First-principles data

Calculations on the calcium manganese oxide Ca7MnO8 in R-3m with r2SCAN yield a mass density of 3.60 g/cm³.